* Ba₂Cu₂HfS₅ (C2/m): r²SCAN average ħω_LO 24 meV
* Y₄N₂S₃ (C2/m): r²SCAN average ħω_LO 52 meV
* M'-type YTaO₄: r²SCAN average ħω_LO 73 meV
* brannerite-type ZnV₂O₆: r²SCAN average ħω_LO 63 meV
* Ba₂MgP₂ (Cmc2₁): r2SCAN+rVV10 and r2SCAN average ħω_LO 32 meV
* IrSiTe (P2₁/c): r²SCAN average ħω_LO 37 meV
* CuInGeSe₄ (I4̄): r2SCAN+rVV10 and r2SCAN average ħω_LO 23 meV
* Tb2Se3 (Pnma): r²SCAN average ħω_LO 25 meV